Within r2SCAN meta-GGA, a Na_Rb center in orthorhombic Br5RbSn2 (space group Fmmm, orthorhombic) (1 out of 4) is found to have a ΔE_sub of 1.02 eV. tetragonal Al3Co4Fe (space group P4/mmm, tetragonal) was studied in PET-OMat-S (machine-learned potential), where its Hill shear modulus equals 98.78 GPa, its Hill Young's modulus EH equals 248.7 GPa, its stiffness matrix element C11 equals 255.6 GPa, its stiffness matrix element C12 equals 128.9 GPa, its stiffness matrix element C13 equals 131.8 GPa and its stiffness matrix element C33 equals 249.6 GPa.